Simulation summary

DFT-r2SCAN gives Hf3Zr7TlC9Sb (P3m1, #156) a particle elongation (Gibbs–Wulff construction) of 1, a flatness of the Wulff polyhedron of 19.42, an area fraction of the dominant facet family in the Wulff shape of 91 % and a Wulff-shape surface energy Σγ_hkl A_hkl/ΣA_hkl of 0.40 J/m2.
DFT-r2SCAN predicts that CsSc16N16 (Cmmm, #65) has a particle elongation (Gibbs–Wulff construction) of 1.01, a flatness of the Wulff polyhedron of 11.33, an area fraction of the dominant facet family in the Wulff shape of 85 %, a Wulff-shape surface energy Σγ_hkl A_hkl/ΣA_hkl of 0.26 J/m2 and a sphericity of the Wulff shape of 0.41.
DFT-r2SCAN predicts that Zr2CN (P4/mmm) has a particle elongation (Gibbs–Wulff construction) of 1.06, a flatness of the Wulff polyhedron of 1, a Wulff-shape surface energy Σγ_hkl A_hkl/ΣA_hkl of 1.59 J/m2, an energy of formation for a particle 5 nanometres in size of -1.339 eV/atom and a sphericity of the Wulff shape of 0.81.
DFT-r2SCAN predicts that NaLiPt4Al8 (R-3m) has a particle elongation (Gibbs–Wulff construction) of 1, a flatness of the Wulff polyhedron of 2.41, an area fraction of the dominant facet family in the Wulff shape of 52 %, a Wulff-shape surface energy Σγ_hkl A_hkl/ΣA_hkl of 0.86 J/m2, an energy of formation for a particle 5 nanometres in size of -0.708 eV/atom and a sphericity of the Wulff shape of 0.80.
r2SCAN+rVV10 predicts that Zr5TlB8Bi (P3m1, #156) has a particle elongation (Gibbs–Wulff construction) of 1, an area fraction of the dominant facet family in the Wulff shape of 84 % and a Wulff-shape surface energy Σγ_hkl A_hkl/ΣA_hkl of 0.59 J/m2.
r2SCAN+rVV10 gives bismuth monotelluride (P-3m1, #164) a particle elongation (Gibbs–Wulff construction) of 1, a flatness of the Wulff polyhedron of 2.88, an area fraction of the dominant facet family in the Wulff shape of 57 %, a Wulff-shape surface energy Σγ_hkl A_hkl/ΣA_hkl of 0.30 J/m2, an energy of formation for a particle 5 nanometres in size of -0.123 eV/atom and a sphericity of the Wulff shape of 0.76.
r2SCAN+D4 gives SbTe2 (P3m1, #156) a particle elongation (Gibbs–Wulff construction) of 1.
r2SCAN+rVV10 predicts that In2S (R-3m) has a particle elongation (Gibbs–Wulff construction) of 1.05, a flatness of the Wulff polyhedron of 1, a Wulff-shape surface energy Σγ_hkl A_hkl/ΣA_hkl of 0.36 J/m2, an energy of formation for a particle 5 nanometres in size of -0.316 eV/atom and a sphericity of the Wulff shape of 0.95.